First-principles data

wurtzite aluminum phosphide [No. 186] was studied in DFT (PBE), where its V/N equals 20.9 Å^3/atom.
Within SevenNet-l3i5 (machine-learned potential), ordered Mg0.75Zn0.25Se0.25S0.75 [No. 221] is found to have a V/N of 18.4 Å^3/atom.